When a P substitutional on As (3-fold site) in strontium arsenide (SrAs3) (space group C2/m) (substituted fraction x = 1/48) is calculated with rMS-RPBEl, the density of states within about 0.4 eV of the Fermi level is 0.100 states/eV per atom. We ran r²SCAN+rVV10 on titanium molybdenum carbide (Ti3MoC4) (space group R-3m) and found that its density of states within about 0.2 eV of the Fermi level is 0.259 states/eV per atom. When a (100)-oriented intermetallic PdCu3 surface (space group I4/mmm) (7.4 Å thick) is calculated with PBEsol, the density of states within about 0.2 eV of the Fermi level is 0.361 states/eV per atom. We ran LDA on Hg2Zn3S4Se (space group I-4m2) (remark: doubtful: it includes the strain energy of another functional's geometry) and found that its energy of formation is -0.5 eV per atom.